First-principles data

r2SCAN+rVV10 gives the band of the O-H stretch of weakly hydrogen-bonded OH bonded to Si (one mode per cell) at the reacting site after the step O-H* + SiMe3Cl → O-SiMe3* + HCl on amorphous SiO2 with 4.1 OH per nm² (1.5 nm² cell) (remark: one small patch, and a learned potential made the glass; the product may have lower forms) a ⟨d⟩ of the stretching bonds of 0.962 Å, an interatomic force constant along the bond axis, from the Cartesian Hessian of 48.8 eV/Å² and a HB length (H...C) of 2.39 Å.

DFT (PBEsol) predicts that the band of the symmetric Si-H stretch of SiH2 bonded to C and Ge (one mode per cell) at the reacting site after the step SiH3CH3(g) → SiH2CH3* + H* (at neighbouring atoms of two dimers in one row (bare Ge and bare Ge)) on clean Si(001)-2×1 (2.4 nm² cell) (remark: the product may have lower forms) has a ⟨d⟩ of the stretching bonds of 1.499 Å.

rev-vdW-DF2 gives the band of the N-H stretch of weakly hydrogen-bonded NH bonded to two Si (one mode per cell) at the reacting site before the step N-HfCl3* + NH3 → N-HfCl2(NH2)* + HCl (earlier: HfCl4 binds at N-H and loses Cl as HCl) on β-Si3N4(0001) with 6.0 NH2/nm² and 6.0 NH/nm² (cell area 1.5 nm²) a ⟨d⟩ of the stretching bonds of 1.034 Å.

r2SCAN+rVV10 predicts that the band of the antisymmetric Si-Cl stretch of Cl bonded to Si (mixed with the skeletal bend at Si bonded to three Cl and O; 2 modes per cell) at the reacting site after the step O-H* + SiCl4 → O-SiCl3* + HCl on hydroxyl-terminated α-Al2O3(0001) (15.3 μ-OH/nm²) (cell area 1.4 nm²) (remark: the product may have lower forms) has a ⟨d⟩ of the stretching bonds of 2.062 Å and an interatomic force constant along the bond axis, from the Cartesian Hessian of 12.8 eV/Å².